{"compound": "ScCuSSe", "space_group": "P3m1", "system": "on the lattice of LuCuSSe", "method": "HSE06", "calculated E_gap [eV]": 1.90}
{"compound": "CoInO4", "space_group": "P21/c", "system": "on the lattice of IrInO4", "method": "PBEsol+DMFT", "calculated E_gap [eV]": 0.00}
{"compound": "ZnGa2SnN4", "space_group": "Pmm2", "method": "mBJ", "calculated E_gap [eV]": 0.77}
{"compound": "Pt4AlGa3Ge4", "space_group": "P-43m", "method": "r2SCAN+SOC", "calculated E_gap [eV]": 0.00}